formula & space group & system & method & formation energy [eV per atom] \\
\hline
Ni2Cu5Sn4Sb4 & P-3m1 & - & r²SCAN & -0.04 \\
apatite-type Sr5CuV3O13 & P63/m & - & r²SCAN & -2.97 \\
Ni7Ti9O24 & P1 & - & r2SCAN+U & -2.56 \\
Bi12In19GaO48 & C2 & no spin & r2SCANh & -1.53 \\
HfZrGe2SbTe & P4/nmm & - & r2SCAN+rVV10 & -0.74 \\
Li4Ca2MgSi2N6 & C2/m & - & r²SCAN & -1.14 \\
CaAl2C2 & P-3m1 & - & r²SCAN & -0.36 \\
Au3Ti6N4 & R3m & - & r²SCAN & -1.32 \\
ScZrRh2SbTe & P-4m2 & - & r2SCAN+rVV10 & -1.16 \\
La3Mg3Ru2 & C2/m & - & r²SCAN & -0.20 \\
Sr3SnO & P63/mmc & - & r²SCAN & -1.68 \\
DyYGaAlO6 & P-1 & - & r²SCAN & -3.33 \\
GaSeI & I41/a & - & r²SCAN & -0.68 \\
Cr23RuO72 & Pm & - & r2SCAN+rVV10 & -1.61 \\
Fe5Sb4 & I4/m & - & r²SCAN & 0.09 \\
K2(HCO3)F·H2O & P21/m & - & r2SCAN+rVV10 & -1.75 \\